Computed values

formula, system, method, remark, result
"In₂O₃ (cubic, Ia-3) with 6.25% W occupancy of the In sublattice (1.9×10²¹ cm⁻³)", "periodic array of neutral dopants, site beside 6 O, at the undoped r2SCAN lattice, site symmetry 2, no spin-orbit coupling", LAK on r2SCAN geometries, "not checked against measurements; another form is close in energy, and other methods may prefer it", mean energy of the second-lowest majority-spin W d level in the conduction band (above the valence band edge) 4.46 eV; bottom of the second-lowest majority-spin W d level in the conduction band (above the valence band edge) 4.30 eV; top of the second-lowest majority-spin W d level in the conduction band (above the valence band edge) 4.70 eV; filling of the second-lowest majority-spin W d level in the conduction band 0.0 %; share on W of the second-lowest majority-spin W d level in the conduction band 59 %
"ZrO₂:(Sc,Nb) in the polar Pca2₁ phase, on 12.5% and 12.5% of cation sites respectively", "stress-free, one quasi-random Zr24Sc4Nb4O64 cell, uniform polarization reversal with the polar and spacer layers swapping roles", r2SCAN meta-GGA, the same calculation in r2SCAN+rVV10 missed its lab check; another path to the same state is lower; real films switch at far lower fields, "intrinsic coercive field for forward switching, from the steepest slope of the energy path 9.9 MV/cm; Ec (intrinsic, max. path slope, backward) 9.7 MV/cm"
gas-phase reaction B(iPr)Cl2 → BCl2 + iPr, -, r2SCAN-D4//PBE0-D3(BJ), not checked against measurements, reaction enthalpy for bond cleavage at 298 K 372.7 kJ mol⁻¹
otherwise H-passivated (110) surface of Si, "band of the Si-H stretch of SiH bonded to three Si (2 modes per cell) at the reacting site before the step SiH3* → SiH* + H2(g) (at two bonded surface atoms (Ge-SiH3 and Ge-H)), 1.3 nm² cell", DFT (PBEsol), not checked against measurements, "integrated IR absorption intensity per cell, polarised along the surface normal 13 km/mol"
"thermal ALD of Mo on Mo(110) from MoOF4, then Si2H6", "doses: 10 Pa for 2 s then 100 Pa for 10 s, with 5 s purges", a mean-field microkinetic model on r2SCAN+rVV10//rev-vdW-DF2 (worse than guessing on published processes), this model missed its lab check; some by-products' volatility is assumed; self-limited growth, net Mo atom uptake per ALD cycle at 100 °C 2.0 atoms/nm²; net Mo atom uptake per ALD cycle at 200 °C 1.7 atoms/nm²; net Mo atom uptake per ALD cycle at 300 °C 3.8 atoms/nm²; net Mo atom uptake per ALD cycle at 400 °C 5.2 atoms/nm²
clean NiSi(010) surface (indexed in Pnma with b as the shortest axis), "C atom (bonded to 3 H and C; one of 3 alike) of intact adsorbed GaEt3, coverage 0.89 per nm²", r2SCAN+rVV10, "the thin slab distorts; the surface is metastable, as it has a lower form; partly dissociated, with a bond stretched by over 18%; at best metastable, as a reacted form is lower", minimum C–H bond length 1.09 angstrom; largest bonded C–H distance 1.10 angstrom; d(C–C) 1.52 angstrom; perpendicular height above the outermost heavy atom of the adsorbate-free substrate 3.0 angstrom
the reaction Al(Me-amd)* → Al* + Me-amd* on Rh(111), "Me-amd: N,N'-dimethylacetamidinate", r2SCAN+rVV10//rev-vdW-DF2, the same calculation in rev-vdW-DF2 missed its lab check; the slab's lower magnetic state isn't used, forward activation barrier from the adsorbed reactant 0.75 eV
gaseous HfF2(NMe2), name: (dimethylamido)difluorohafnium, B2GP-PLYP-D3(BJ)//ωB97X-D3(BJ), not checked against measurements, first vertical ionization energy 7.02 eV; adiabatic IE 6.81 eV; vertical electron affinity 0.71 eV; AEA 0.74 eV; E(neutral) − E(anion) at the anion's equilibrium geometry 0.80 eV
clean Ru(0001) single-crystal surface, "ordered monolayer of the amine C6H7N (R-NH2 → RNH2*, R = phenyl)", BEEF-vdW on rev-vdW-DF2 geometries, "this kind of calculation missed its lab check; at one density or more, not every molecule is bonded to the surface", "surface coverage that minimizes the energy per molecule (out of 3.17, 3.97 and 4.54) 3.17 molecules/nm²"
amorphous SiO₂ with 4.1 OH/nm², "(cyclopentadienyl)trimethoxohafnium adsorbed on a full inhibitor layer of bis(dimethylamino)dimethylsilane (bound by SiMe2(NMe2)2 + H* → SiC4H12N* + C2H7N; 2.1 per nm²), less one molecule per cell,, 1.45 nm² cell, gas at 10 Pa", transition-state theory on r2SCAN+rVV10, not checked against measurements; one patch of a glass that a learned potential made; the reference layer relaxed to a lower form; the slab has a lower form; with estimated vibrations, "log10 of the equilibrium fractional coverage of the molecular (non-dissociated) precursor state at 250 °C, ignoring its reactions -6.8"
"bare Ge(100), with buckled dimers (p(2×2))", "reaction SiH2Cl2 → SiH2Cl* + Cl*, 1.28 nm² cell, gas at 10 Pa", transition-state theory on HSE06-D3(BJ)//r2SCAN+rVV10, "r2SCAN+rVV10 missed its lab check on sticking probabilities; a by-product's leaving isn't counted; a lower path may exist; the product can fall back, so it assumes a further step that takes 1 s", "common logarithm of the net per-site reaction rate in s⁻¹ at 150 °C, competition from other reactions ignored 3.3; common logarithm of the net per-site reaction rate in s⁻¹ at 250 °C, competition from other reactions ignored 2.2; common logarithm of the net per-site reaction rate in s⁻¹ at 350 °C, competition from other reactions ignored 0.1; common logarithm of the net per-site reaction rate in s⁻¹ at 450 °C, competition from other reactions ignored -1.5"
"polar orthorhombic (Pca21) Hf0.5Zr0.5O2 with La on 6.25% of the cation sites, Ce on 3.12% of the cation sites and compensating vacancies on 1.56% of the O sites", "stress-free, one quasi-random Zr15Hf14La2CeO63 cell", r2SCAN+rVV10, -, Ce effective coordination number 6.9; average bond distance of Ce to its bonded neighbors 2.279 angstrom; O effective coordination number 3.3; average bond distance of O to its bonded neighbors 2.147 angstrom
gas-phase dissociative electron attachment e⁻ + Et2S → CH3CH2S⁻ + C2H5, parent molecule: diethyl sulfide, PBE0-D3(BJ)//ωB97X-D3(BJ), not checked against measurements, thermochemical threshold at 0 K 1.17 eV
reaction Co(tmeda)Cl* → CoCl* + tmeda* on Co/Si-terminated CoSi(100) precovered with 15.4 Si per nm², "1.56 nm² cell, tmeda: tetramethylethylenediamine", harmonic transition-state theory on r2SCAN+rVV10//rev-vdW-DF2, "the same calculation in rev-vdW-DF2 missed its lab check on clean surfaces' barriers; the surface itself rearranges; the layer rearranges into a higher form than its reference, and a lower one may exist; an adsorbed state may be short-lived; the saddle has no imaginary mode on a rigid slab; the layer is metastable; a lower path, on which other bonds change too, may exist; DFT didn't follow the whole path; the saddle is mainly another motion than the bond's breaking; the slab's lower magnetic state isn't used", "log₁₀(k_−1/s⁻¹), reverse step, per site with θ = 1 for each reacting adsorbate, T = 300 °C 5.2"
gas-phase dissociative ionization e⁻ + MoCp(OH) → MoCp⁺ + OH + 2 e⁻, -, CCSD(T)//ωB97X-D3(BJ), not checked against measurements; some of this molecule's thresholds have a large triples correction, thermochemical threshold at 0 K 11.25 eV
the gas-phase dissociation HfCl2(NEtMe) → HfCl2 + NEtMe, -, PBE0-D3(BJ)//ωB97X-D3(BJ), not checked against measurements, bond dissociation energy (BDE) at 0 K 4.07 eV